Calculated properties

HSE06-D3(BJ)//r2SCAN+rVV10 predicts that the reaction Mo(cht)(CO)2* + H2 → Mo(cht)(CO)2(H2) (which leaves the surface) on amorphous HfO2 with 6.7 OH per nm², carrying the product of Mo(cht)(CO)3 → Mo(cht)(CO)2* + CO (1.19 nm² cell) (remark: not checked against measurements; one patch of a glass that a learned potential made; the precursor's own reaction is doubtful; the reference surface relaxed to a lower form; the surface rearranged as it relaxed) has a ΔEr for forming the adsorbed products from the non-interacting reactants of 0.08 eV, a ΔEr for non-interacting reactants going to non-interacting products of 1.36 eV and a by-product desorption energy of 1.28 eV.
transition-state theory on ωB97M-V//r2SCAN+rVV10 predicts that the reaction O-H* + Mo(MeCp)(CO)2(NO) → O-Mo(CO)2(NO)* + MeCpH (Mo(MeCp)(CO)2(NO) = dicarbonyl(methylcyclopentadienyl)(nitrosyl)molybdenum) at a full inhibitor layer of (dimethylamino)trimethylsilane (bound by SiMe3(NMe2) + H* → SiC3H9* + C2H7N; 2.8 per nm²) on amorphous SiO2 with 4.1 OH per 100 Å² of surface (supercell area 1.45 nm², p_gas = 10 Pa) (remark: not checked against measurements; a higher saddle may lie on the way; a structure isn't fully relaxed; from a constrained structure, not a true saddle; one patch of a glass that a learned potential made; the slab has a lower form; with estimated vibrations) has a log10 of the rate constant from the adsorbed state in s⁻¹ at 250 °C of -23.8.
transition-state theory on optB88-vdW//r2SCAN+rVV10 gives tricarbonyl(trimethylenemethane)ruthenium adsorbed on a full inhibitor layer of 2,2,6,6-tetramethyl-3,5-heptanedione (enol) (bound by Hthd → C11H19O2* + ½ H2; 1.7 per nm²) on clean (100) surface of TiN (supercell area 1.78 nm², p_gas = 10 Pa) (remark: not checked against measurements; with estimated vibrations) a log10(equilibrium coverage) of the molecularly adsorbed species at 250 °C, as a fraction of sites and with reactions neglected of -8.3.
transition-state theory on optB88-vdW//r2SCAN+rVV10 predicts that the reaction [C4H9S]* + SiH2(NEt2)2 → NEt2* + [C4H9S]SiH2(NEt2) (SiH2(NEt2)2 = bis(diethylamino)silane) at a full inhibitor layer of butanethiol (bound by BuSH → C4H9S* + ½ H2; 6.1 per nm²) on bare tungsten(110) (supercell area 1.48 nm², p_gas = 10 Pa) (remark: not checked against measurements; from a constrained structure, not a true saddle; with estimated vibrations) has a log10 of the rate constant from the adsorbed state in s⁻¹ at 250 °C of -81.0.
rev-vdW-DF2//r2SCAN+rVV10 predicts that bis(cyclopentadienyl)dimethylhafnium adsorbed on a full inhibitor layer of acetic acid (bound by AcOH → C2H3O2* + ½ H2; 7.6 per nm²), less one molecule per cell, on bare Ru(0001) (1.57 nm² cell) (remark: not checked against measurements) has a non-dissociative adsorption energy (negative if bound) of -0.42 eV.